Simulation summary

Formula & Symmetry & Method & Magnetic moment per atom [μB/atom] \\
\hline
LaCuBi$_{2}$ & P4/nmm & r2SCAN+rVV10 & 0.00 \\